formula; symmetry; experiment; theory; superconducting transition temperature from anisotropic Eliashberg theory with the r2SCAN functional [K]
Nd2NiRh3Ge4; No. 115; -; anisotropic Eliashberg theory in r²SCAN; 5.1
Y2PaTc2; No. 15; -; anisotropic Eliashberg theory in r²SCAN; 1.2
LiScTiB6; No. 183; -; anisotropic Eliashberg theory in r²SCAN; 15.3
Sc6O5N; No. 164; -; anisotropic Eliashberg theory in r²SCAN; 14.7
Nd2Zn5Ge3; No. 99; -; anisotropic Eliashberg theory in r²SCAN; 2.5
Mo3C2; No. 12; Mo3C2 (complex hexagonal, P63/mmc): superconducting temperature = 9 K (transition midpoint, quenched, sensitive to quench severity); anisotropic Eliashberg theory in r²SCAN; 21.1
Nb2B2C; No. 164; -; anisotropic Eliashberg theory in r²SCAN; 6.8
ScC; No. 59; -; anisotropic Eliashberg theory in r²SCAN; 5.6